At the r2SCAN+rVV10 level, the reaction [C2H6N]* + Ru(EtCp)2 → EtCp* + [C2H6N]Ru(EtCp) (Ru(EtCp)2 = bis(ethylcyclopentadienyl)ruthenium) at a full inhibitor layer of (dimethylamino)trimethylsilane (bound by SiMe3(NMe2) → SiC3H9* + C2H6N*; 0.8 per nm²) on bare amorphous HfO2 (1.19 nm² cell) (remark: an unconfirmed saddle; one patch of a glass that a learned potential made) shows a Bader charge of the reacting Hf atom at the transition state of 2.66 e, a Bader charge of the reacting N atom at the transition state of -1.10 e and a Bader charge of the reacting Ru atom at the transition state of 0.75 e.